First-principles data

With HISS, we obtain for cubic Al4CuNi3 [Im-3m] a density of states within about 0.4 eV of the Fermi energy of 0.228 states/eV per atom.
With HSE06, we obtain for a Nb-for-Al substitution (Nb_Al) in purple plague (Al2Au) (1 out of 16) a density of states within about 0.4 eV of the Fermi energy of 0.263 states/eV per atom.
Calculations on a vanadium-for-Zr substitution (14-fold site) in orthorhombic CoZrSi2 [Immm] (1 out of 8) with r2SCAN yield a density of states within about 0.4 eV of the Fermi energy of 0.367 states/eV per atom, a spin polarization around the Fermi energy of 7.17 %, a net spin magnetic moment per cell of 1.95 μ_B and a largest local spin magnetic moment μ_spin of 2.169 μ_B.
With r²SCAN+rVV10, we obtain for a Bi-for-Si substitution (Bi_Si) in D03 Mn3Si (12.5% Bi-doped) (remark: doubtful: the cells may be in different spin or electronic states, so their differences needn't come from the stated change) a density of states within about 0.4 eV of the Fermi energy of 0.663 states/eV per atom, a spin polarization around the Fermi energy of 27.51 %, a net spin magnetic moment per cell of 57.63 μ_B and a largest local spin magnetic moment μ_spin of 3.177 μ_B.
With PBEsol, we obtain for a neutral C-site vacancy (V_C) (site 6 of 8) in rhombohedral TaSiC2 [R3m] (simulation box of 48 atoms) a density of states within about 0.4 eV of the Fermi energy of 0.286 states/eV per atom.
With r²SCAN+rVV10, we obtain for an Al-for-Si substitution (Al_Si) (site 5 of 6) in trigonal Si3GeSn2 [P3m1] (1 out of 18) a density of states within about 0.4 eV of the Fermi energy of 0.129 states/eV per atom.
Calculations on tetragonal InCaSr2N [P4/mmm] with HSE06 yield a density of states within about 0.4 eV of the Fermi energy of 0.650 states/eV per atom.
Calculations on a Cl-for-S substitution (Cl_S) (2-fold site) in monoclinic ordered In0.5Al0.5S [C2/m] (1 out of 16) with HSE06 yield a density of states within about 0.4 eV of the Fermi energy of 0.050 states/eV per atom.
Calculations on a P-for-O substitution (P_O) in monoclinic Ti6O [C2/m] (1 out of 4) with r2SCAN yield a density of states within about 0.4 eV of the Fermi energy of 0.822 states/eV per atom.
Calculations on neutral interstitial vanadium in hexagonal V5P3 [P63/mcm] (simulation box of 32 atoms) with PBEsol yield a density of states within about 0.4 eV of the Fermi energy of 0.813 states/eV per atom.
Calculations on TiTa5W6 [Immm] with r2SCAN yield a density of states within about 0.4 eV of the Fermi energy of 0.870 states/eV per atom.
Calculations on orthorhombic RhIr5 [Amm2] with r²SCAN+D3(BJ)-ATM yield a density of states within about 0.4 eV of the Fermi energy of 1.209 states/eV per atom.
Calculations on hexagonal CrTa3Se8 [P-6m2] with TASK (remark: not the ground state; doubtful: the cells may be in different spin or electronic states, so their differences needn't come from the stated change) yield a density of states within about 0.4 eV of the Fermi energy of 0.226 states/eV per atom and a spin polarization around the Fermi energy of 42.22 %.
With PBEsol, we obtain for a neutral Al-on-Zr antisite (Al_Zr) in rhombohedral Al3FeZr2 [R-3m] (simulation box of 24 atoms) a density of states within about 0.4 eV of the Fermi energy of 0.840 states/eV per atom, a spin polarization around the Fermi energy of -14.85 %, a net spin magnetic moment per cell of 6.681 μ_B and a largest local spin magnetic moment μ_spin of 1.788 μ_B.
With rVV10, we obtain for a Cl-for-Se substitution (Cl_Se) (site 1 of 5) in monoclinic Pt3Hf2Se5Te5 [Cm] (1 out of 10) (remark: doubtful: it relaxed to a cell whose proportions differ from the given one's by over 8%) a density of states within about 0.4 eV of the Fermi energy of 0.327 states/eV per atom.
Calculations on a Ca-for-Sc substitution (Ca_Sc) in tetragonal ScY4As5 [I4/m] (1 out of 4) with PBEsol yield a density of states within about 0.4 eV of the Fermi energy of 0.169 states/eV per atom.
Calculations on monoclinic Au2Rh7La3 [C2/m] with HSE06 yield a density of states within about 0.4 eV of the Fermi energy of 0.492 states/eV per atom.
With AM05, we obtain for Ti2Ge [P-62m] a density of states within about 0.4 eV of the Fermi energy of 0.728 states/eV per atom.
Calculations on Mg substituting for Co in C15 TiCo2 [Fd-3m] (1 in 16) with r2SCAN yield a density of states within about 0.4 eV of the Fermi energy of 1.318 states/eV per atom.
Calculations on W [Pm-3n] with r2SCAN yield a density of states within about 0.4 eV of the Fermi energy of 0.374 states/eV per atom.
With HSE06, we obtain for tetragonal NbYSi [P4/nmm] a density of states within about 0.4 eV of the Fermi energy of 0.665 states/eV per atom.
With PBEsol, we obtain for an Ir-for-Ru substitution (Ir_Ru) in L21 AlRu2Nb (1 out of 16) a density of states within about 0.4 eV of the Fermi energy of 0.265 states/eV per atom.
With MS-PBEl, we obtain for a neutral Ag-site vacancy (V_Ag) (next to 9 Ag and 3 Cu) in rhombohedral Al3Cu2Ag2 [R3m] (simulation box of 28 atoms) a density of states within about 0.4 eV of the Fermi energy of 0.294 states/eV per atom.
Calculations on a Ta-for-Sc substitution (Ta_Sc) (next to 8 Ag) in tetragonal Ag4RhSc5 [P4/mmm] (1 out of 20) with PBEsol yield a density of states within about 0.4 eV of the Fermi energy of 0.904 states/eV per atom.